## zincblende AlAs, [111] axis strained by +1%, remaining dimensions unchanged
PET-OMat-S (machine-learned potential) results
energy relative to the unstrained cell: 1.005 meV/atom
uniaxial stress, positive in tension: 1.346 GPa

## β-cristobalite SiO2 in I-42d, -1.5% biaxial strain in the (110) plane
non-SCC DFTB (tight binding) results
energy relative to the unstrained cell: 2.024 meV/atom
mean in-plane stress, positive in tension: -1.557 GPa